compound; symmetry; functional; remark; enthalpy of mixing ΔH_mix from the P-3m1 end members CsNaCd₂Sb₂ and CsNaMg₂Sb₂ [meV/atom]
Cd1 Cs1 Mg1 Na1 Sb2; Cm, #8; WC; doubtful: it includes the strain energy of another functional's geometry; -2.344